Calculated properties

compound, space group, system, theory, result
NbNi2 intermetallic, P63/mmc, "-3% biaxial strain in the (0001) plane, other dimensions held", r²SCAN, density of states N(E) averaged over approximately E_F ± 0.4 eV 1.222 states/eV per atom; energy difference ΔE with respect to the unstrained lattice 42.20 meV/atom; mean in-plane stress σ_∥ (positive = tensile) -18.70 GPa
Co2Ti2SiGe, P21/m, at 8 GPa, GAM, density of states N(E) averaged over approximately E_F ± 0.4 eV 0.804 states/eV per atom
Cu2Pt4Se3S3, P3m1, on the lattice of Pt4Ag2Se3S3, r²SCAN, density of states N(E) averaged over approximately E_F ± 0.4 eV 0.319 states/eV per atom
PtSn2NbTe7Se, Pm, "-2.25% uniaxial strain along [001], other dimensions held", r²SCAN, density of states N(E) averaged over approximately E_F ± 0.4 eV 0.493 states/eV per atom